Computed values

crystal  symmetry  case  theory  ΔE relative to the R-3m ordered structure (14% unlike pairs) [meV atom⁻¹]
Mg4O7Zn3  No. 166  ordered R-3m structure with 29% unlike-atom pairs  MACE-MPA-0+D3(BJ) (machine-learned potential)  0.484